Mn3Si2Se6 (P-31c)
functional: r2SCAN shifted to the HSE06 gap
no(589 nm): 2.95
nc(589 nm): 2.74

K2CaCr2O8·2H2O (P-1)
functional: r2SCAN shifted to the HSE06 gap
refractive index for 589 nm light polarised at an angle of 14° to the a-axis: 1.84
RI at 589 nm (24° from the c axis): 1.85
refractive index for 589 nm light polarised at an angle of 21° to the b-axis: 1.89

CoCr(PO4)2 (P21/m)
functional: r2SCAN+U shifted to the HSE06 gap
nb(589 nm): 1.95
refractive index for 589 nm light polarised at an angle of 33° to the a-axis: 2.06
RI at 589 nm (35° from the c axis): 2.41

Li5SbS3I2 (Pnnm)
functional: r2SCAN shifted to the HSE06 gap
refractive index at 589 nm for light polarized along a: 2.10
nb(589 nm): 2.19
nc(589 nm): 2.17